Calculated properties

CaMnMo2O8 in I-4m2 | r2SCAN+U | electron density of states mass: 1.5 m_e | effective density of conduction states at 300 K: 4.8e+19 per cm³ | distance to the next conduction band of its spin: 0.25 eV | hole mass: 4.6 m_e | hole density of states mass: 4.0 m_e | effective density of valence states at 300 K: 2e+20 per cm³
RbAg2F5 in C2/c, monoclinic | r2SCAN | electron density of states mass: 4.9 m_e | effective density of conduction states at 300 K: 2.8e+20 per cm³ | distance to the next conduction band of its spin: 0.20 eV | hole mass: 5.6 m_e | hole density of states mass: 8.1 m_e | effective density of valence states at 300 K: 5.8e+20 per cm³